{"compound": "monoclinic Cu4Lu3Sn4", "space_group": "C2/m", "method": "DFT (r2SCAN)", "volume [Å³ per atom]": 19.8}
{"compound": "rhombohedral GaGe2Ni2Sb", "space_group": "R-3m", "method": "DFT (r2SCAN)", "magnetic moment [μB per atom]": 0.00}
{"compound": "cubic CdCeNi4", "space_group": "F-43m", "method": "DFT (r2SCAN)", "largest atomic moment [μB]": 0.06, "magnetisation [T]": 0.01, "size of the spin polarisation at Fermi level [%]": 8, "lead of parallel spins over the best other order [meV per magnetic atom]": 0.0}
{"compound": "ZnBeO2", "space_group": "Pna21", "method": "r2SCAN+rVV10, averaged at 300 K", "mean hole mass [mₑ]": 2.33}
{"compound": "tetragonal BaNNi", "space_group": "P42/mmc", "method": "r2SCAN+rVV10", "calculated band gap [eV]": 0.00}
{"compound": "kermesite (OS2Sb2)", "space_group": "P-1", "method": "r2SCAN+rVV10", "density [g/cm³]": 4.83, "energy above competing phases [meV/atom]": -5, "cohesive energy [eV/atom]": 3.62, "lab value": "density = 4.68 g/cm³ (kermesite)"}
{"compound": "GaAs doped to 10^17.85 cm⁻³ with zinc, grown at 720 °C in 10^−1 bar of hydrogen with the anion chemical potential a fraction 0.5 of the way from the anion-poor to the anion-rich limit, and subsequently annealed at 400 °C", "method": "HSE (33% exact exchange) defect energies in mass action", "log10 of the holes per cm³": 17.78, "supersaturation [eV]": -0.776}
{"compound": "Pa2O5", "space_group": "C2/c", "system": "(110) surface", "method": "DFT (PBE)", "surface energy [J/m²]": 0.68}
{"compound": "orthorhombic FO3Tc", "space_group": "Cmc21", "method": "r2SCAN+rVV10", "magnetic moment [μB per atom]": 0.00}
{"compound": "Cd primary knock-on atom in GaP", "method": "VASP (LDA)", "displacement threshold [eV]": 9.45, "least electron energy that displaces [keV]": 358, "energy of the Frenkel pair [eV]": 4.51, "barrier against return [eV]": 0.339}
{"compound": "⅔ F + ⅓ Cl on the Si face of 3C-SiC(111)", "method": "VASP (PBE)", "grafting energy [eV per site]": -0.929, "ionisation potential [eV]": 7.58}
{"compound": "tetragonal Mg2Ni2Zr", "space_group": "I4/mmm", "method": "DFT (r2SCAN)", "volume [Å³ per atom]": 16.9}
{"compound": "monoclinic O6SY2", "space_group": "C2/c", "method": "DFT (r2SCAN)", "calculated band gap [eV]": 5.87}
{"compound": "Cu2-capped Co3 on Ir", "method": "Quantum ESPRESSO (ultrasoft)", "work function [eV]": 4.66, "cap's work of separation [J/m²]": 3.75}
{"compound": "orthorhombic AlLi3Te3", "space_group": "C2221", "system": "lithium-site vacancy (V_Li)", "method": "r2SCAN+rVV10, against HSE06's band edges", "defect's acceptor level, above the valence-band top [eV]": 0.71, "defect's deepest level, from the nearer band edge [eV]": 0.71}
{"compound": "HfO2: monoclinic HfO2 with 1 Ag, 1 C, 1 O and 1 H added, in charge state +2, structure 8f125a", "method": "Our DFT code (PBEsol)", "energy from the start [eV]": -5.78}
{"compound": "NV⁻ center in diamond with Ge at the cap site under (−1.5, +0.1, 0)% strain", "method": "Our DFT code (PBE, 216 sites)", "zero-field splitting D [MHz]": 2233, "contact coupling a of ¹³C at C1 [MHz]": 132}
{"compound": "hexagonal CHf4S", "space_group": "P63/mmc", "system": "(0001) face", "method": "DFT (r2SCAN)", "work function [eV]": 4.95}
{"compound": "trigonal AuBa4Pt3", "space_group": "P-3m1", "system": "(10-10) face", "method": "DFT (r2SCAN)", "work function [eV]": 2.01}
{"compound": "Pt3Cu2Zn", "space_group": "P-3m1", "method": "DFT (r2SCAN)", "formation energy [eV per atom]": -0.33}
{"compound": "rhombohedral B2KO6Sb", "space_group": "R-3", "method": "hybrid DFT (HSE06)", "calculated least direct gap [eV]": 6.00}
{"compound": "Zr3Mo7S18", "space_group": "Cm", "method": "DFT (r2SCAN)", "density [g/cm³]": 4.73, "energy above competing phases [meV/atom]": 52, "cohesive energy [eV/atom]": 5.07}
{"compound": "orthorhombic ScTeYZr3", "space_group": "Cmcm", "method": "DFT (r2SCAN)", "calculated band gap [eV]": 0.00}
{"compound": "tetragonal CoNiSi4", "space_group": "P4/mmm", "system": "non-spin-polarized", "method": "DFT (r2SCAN)", "density [g/cm³]": 5.04, "cohesive energy [eV/atom]": 5.10, "states at Fermi level [per eV per atom]": 0.17}